Calculated properties

crystal & case & theory & remark & result \\
\hline
amorphous Sc2O3 & reaction Sc-O + H2O → Sc-OH + H-O of one molecule with one Sc-O bond, at one 2.11 Å bond picked for a low transition state and for a low product, with the attacked Sc bonded to 6 O, and the leaving O to 4 Sc at angles of 101°, 104° and 113° to the bond, with the molecule beside it, before it reacts & r2SCAN+rVV10 & a learned potential made the glass & Bader charge on Sc at the site of attack 2.08 e; QTAIM charge of the leaving O atom -1.37 e; net Bader charge on the reacting molecule's O -1.36 e; Bader charge of the transferred hydrogen 0.63 e \\
H loss from BH$_2$N(C(CH$_3$)(NCH$_3$))(CH$_3$)* to give BHN(C(CH$_3$)(NCH$_3$))(CH$_3$)* + H* on the Rh(111) facet & - & RPBE//rev-vdW-DF2 & not checked against measurements & reaction energy for separately adsorbed reactants and products 0.08 eV \\
SiHF3 adsorbed on Ru/Si-terminated CsCl-type RuSi(110) & - & RPBE//rev-vdW-DF2 & the same calculation in rev-vdW-DF2 missed its lab check; a pose with a barely broken bond is lower; some starts fell apart, so it may be short-lived & ΔE$_{ads}$ (negative for stable adsorption) 0.10 eV; E$_{form}$ (ref. HF(g), SiH$_4$(g), H$_2$(g)) -3.42 eV \\
amorphous indium gallium zinc oxide (In:Ga:Zn = 2:2:1 in atomic ratio) with interstitial hydrogen & H bound to a pair of In atoms at distances of 1.76 and 2.02 Å, q = -1, no O closer to H than the one at 2.27 Å & r²SCAN & a learned potential made the glass; this method's wavenumbers just missed their lab check & highest harmonic vibrational frequency of H 1754 cm^-1; net atomic charge of H from Bader analysis -0.41 e \\